With GGA-PBEsol, we obtain for the (001) surface plane of karrooite (magnesium dititanate) (space group Cmcm, orthorhombic) (15.0-Å-thick slab) a CBM depth below vacuum of 3.86 eV.
With PET-OMat-S (machine-learned potential), we obtain for the (110) surface plane of tetragonal BC2Sc2 (space group I4/mmm, tetragonal) (9.4-Å-thick slab) an E_surf of 1.12 J m⁻².
Calculations on the (001) surface plane of tetragonal AgAs2Mn2Pd (space group P-4m2, tetragonal) (6.5-Å-thick slab) with GGA-PBEsol (remark: not the ground state) yield a mean NN distance of 2.723 Å, an extent of the slab's atomic coordinates along the surface normal of 4.166 Å and a min. internuclear distance of 2.722 Å.
With EAM (force field), we obtain for the (110) surface of Fe2CoNi2 (space group I4/mmm) (3.5 Å film) an E_surf of 1.82 J m⁻².